First-principles data

With SCAN, we obtain for MgY3C in Pm-3m (remark: doubtful: it includes the strain energy of another functional's geometry) a ΔH$_f$ of -0.3 eV per atom.
Calculations on MoW$_2$TiSi$_8$ in Cmmm, no. 65 with optB86b-vdW yield a ΔH$_f$ of -0.4 eV per atom.
With LDA, we obtain for AuPtCa$_2$ in Amm2, no. 38 (remark: doubtful: it includes the strain energy of another functional's geometry) a ΔH$_f$ of -0.8 eV per atom.
With r²SCAN, we obtain for Sn$_4$PbO$_9$ in C2, no. 5 a ΔH$_f$ of -1.6 eV per atom.